- NaPb2GaO4 in #121: vdW-DF3-opt1 theoretical smallest direct gap 1.217 eV
- NaLiZrF6 in #149: DFT-HSE06 theoretical smallest direct gap 9.188 eV
- β-acetonitrile (ethanenitrile), [010] axis strained uniaxially by +1.5%: M06 theoretical smallest direct gap 9.204 eV
- Na2MgGeS4 in #121: DSH theoretical smallest direct gap 4.410 eV
- LiH4PCO3 in #14, [010] axis strained uniaxially by +2.4%: HSE06+D3(BJ) theoretical smallest direct gap 7.731 eV, hole mass (harmonic mean over directions) 3.746 m_e, energy relative to the unstrained cell 0.722 meV/atom, uniaxial stress, positive in tension 1.063 GPa
- ordered Cs0.5Rb0.5HCl2 in #97, under 1 GPa: mBJ theoretical smallest direct gap 7.927 eV
- InAl5N6 in #156, -3% biaxial strain parallel to (0001), zero out-of-plane strain: GLLB-SC theoretical smallest direct gap 2.458 eV
- Mg2SnZnO4 in #10: M06-SX theoretical smallest direct gap 2.458 eV